Formula, Case, Method, Remark, Initial-state chemical shift of the O 1s binding energy from its mean in the defect-free film [eV], Initial-state chemical shift of the O 1s XPS binding energy from the same atom's defect-free value [eV]
a-InGaZnO4 (cooling rate 3 K/ps), "O atom (bonded to 2 In and 1 Ga; 2.64 Å from the defect) at interstitial H (charge +1; as a hydroxyl; nearest metals Ga at 2.3 Å, Ga at 2.6 Å, In at 2.8 Å, In at 3.1 Å and In at 3.1 Å)", r2SCAN meta-GGA, "not checked against measurements; a learned potential made the glass; without the cell's charged background, about 0.2 eV higher per unit of positive charge; with the core hole its sign may differ", 0.11, 0.07